DFT results

formula, functional, remark, minimum energy thermochemically required for the reaction at 0 K [eV]
the gas-phase dissociative ionization e⁻ + MoCp2H → MoCpH⁺ + Cp + 2 e⁻, PBE0-D3(BJ)//ωB97X-D3(BJ), not checked against measurements, 11.16
dissociation of an isolated BHF2 molecule into BHF and F⁻ upon capture of a free electron, CCSD(T)//ωB97X-D3(BJ), not checked against measurements, 4.07
dissociation of an isolated SiOI molecule into SiI and O⁻ upon capture of a free electron, ωB97M-V//ωB97X-D3(BJ), not checked against measurements, 4.15
gas-phase dissociative electron attachment e⁻ + Si(OMe)3(OAc) → Si(OMe)2(OAc) + OCH3⁻, r2SCAN-D4//ωB97X-D3(BJ), not checked against measurements, 3.28
"dissociative attachment of a free electron to IrOF (gas phase, products IrO⁻ and F)", ωB97M-V//ωB97X-D3(BJ), not checked against measurements, 3.24
the gas-phase dissociative electron attachment e⁻ + GeFCl3 → GeCl3 + F⁻, PBE0-D3(BJ)//ωB97X-D3(BJ), not checked against measurements, 1.68
the gas-phase dissociative ionization e⁻ + Zn(OSiMe3) → Zn + OSiMe3⁺ (rearranged) + 2 e⁻, PBE0-D3(BJ)//ωB97X-D3(BJ), not checked against measurements, 7.97
gas-phase dissociative electron attachment e⁻ + LaCl3(NHMe2) → LaCl2(NHMe2)⁻ + Cl, ωB97M-V//ωB97X-D3(BJ), not checked against measurements, 5.03
the gas-phase dissociative electron attachment e⁻ + Si(NCO) → Si⁻ + NCO, CCSD(T)//ωB97X-D3(BJ), not checked against measurements, 3.22
gas-phase dissociative electron attachment e⁻ + GaMe(NH3) → Ga(NH3) + CH3⁻, B2GP-PLYP-D3(BJ)//ωB97X-D3(BJ), not checked against measurements, 2.64
the gas-phase dissociative electron attachment e⁻ + SbH3 → SbH2 + H⁻, CCSD(T)//ωB97X-D3(BJ), not checked against measurements, 2.05
gas-phase electron-impact dissociative ionization e + Co(NH2)2 → Co(NH2)⁺ + NH2 + 2e, B2GP-PLYP-D3(BJ)//ωB97X-D3(BJ), not checked against measurements, 10.87